missing O atom near the interface of amorphous SiO₂ with amorphous InGaZnO₄, atomistic model 2, 2.3 Å into the a-InGaZnO₄ from interface 1; HISS (remark: one site in one model; one charge is only metastable; the defect moves or rebonds away from this site; an unsure charge correction; a lower structure may be missing; the same calculation in HSE06 missed its lab check); (+2/+1) charge transition level above the a-InGaZnO₄ VBM: 5.55 eV